First-principles data

| Compound | Space group | Case | Theory | Remark | Surface energy [J/m²] |
|---|---|---|---|---|---|
| tetragonal Sc2Ni2In | P4/mbm | (100) surface, film thickness 7.1 Å | PBEsol | - | 1.66 |
| orthorhombic Al5P2As3 | Imm2 | (100) surface, film thickness 5.9 Å | PBE+D4 | doubtful: it includes the strain energy of another functional's geometry | 1.10 |
| tetragonal Zr2N | P4_2/mnm | (001) surface, film thickness 4.9 Å | r2SCAN | doubtful: it includes the strain energy of another functional's geometry | 2.32 |
| rhombohedral La2IrAgSb2 | R3m | (11-20) surface, film thickness 4.7 Å | MACE-MPA-0 (machine-learned potential) | - | 0.66 |